First-principles data

Hf$_{0.5}$Zr$_{0.5}$O$_{2}$ + 6.25 at.% Er (cation basis), orthorhombic Pbca, antipolar, with 1.56% of O sites empty to balance the dopant charge, Hf$_{15}$Zr$_{15}$Er$_{2}$O$_{63}$ SQS supercell, one configuration, matched to the polar phase's (001) plane at -2% biaxial strain, own lowest-energy orientation by r2SCAN+rVV10 -> mean Bader charge on Er atoms 2.20 e, mean Bader charge on Hf atoms 2.73 e, mean Bader charge on Zr atoms 2.68 e, mean Bader charge on O atoms -1.36 e